According to PET-OMat-S (machine-learned potential), MnFeB2 (space group Pmc21) has a mixing energy relative to MnB and FeB in the Pnma structure of 6.083 meV/atom.

At the r²SCAN level, Mn7FeB8 (space group Cm) (remark: doubtful: it includes the strain energy of another functional's geometry) shows a mixing energy relative to MnB and FeB in the Pnma structure of -12.13 meV/atom.